DFT results

r2SCAN+rVV10 predicts that Sr2MgPd4Bi3 (space group P-4m2) has a DOS at the Fermi level of 0.44 per eV per atom.
r²SCAN gives HgInF (space group P4/nmm) a DOS at the Fermi level of 0.097 per eV per atom.
r2SCAN+rVV10 predicts that InSnTe3 (space group C2/m) has a DOS at the Fermi level of 0.27 per eV per atom.
r²SCAN predicts that MgAg5Ga6 (space group C2/m) has a DOS at the Fermi level of 0.29 per eV per atom.
r²SCAN gives Sc2ZrZnN (space group P4/mmm) a DOS at the Fermi level of 0.38 per eV per atom.
r²SCAN predicts that Sm (samarium) (space group Fm-3m) has a DOS at the Fermi level of 1.24 per eV per atom.
r²SCAN predicts that Cu2Zn3 (space group Fdd2) has a DOS at the Fermi level of 0.22 per eV per atom.
r²SCAN gives ZrRh2Cu (space group P4/mmm) a DOS at the Fermi level of 0.72 per eV per atom.